Computed values

- Ru (11-21) GB with one vacancy at the open site and one at the compressed site (2× supercell): PET-MAD (a learned potential) segregation energy per point defect -0.265 eV, grain boundary formation energy 2.20 J m-2, excess volume per unit area 0.439 Å